With HSE06 hybrid DFT, we obtain for Sn3Zn2SeSTe3 (space group Cm, No. 8) a density of 5.180 g/cm³, a mean distance to the nearest neighbour of 2.623 Å, a lattice constant a of 17.32 Å, a lattice constant b of 4.118 Å, a lattice constant c of 11.00 Å and a β of the conventional cell of 126.7 °.